[our DFT code (r²SCAN)] As in Si(001) under +3% strain exposed to Al at Δμ_Al = −0.9 eV: surface free energy = 1.41 J m-2, critical Δμ for surface clearing = -0.350 eV, distance to the nearest phase transition = 0.55 eV, segregation energy E_seg = -1.44 eV
[VASP (PBE)] Sn in Ge(001) under +3% strain exposed to Cl at Δμ_Cl = −0.02 eV: surface free energy = 0.179 J m-2, average surface stress f = -0.365 N/m, distance to the nearest phase transition = 0.65 eV, segregation energy E_seg = -0.158 eV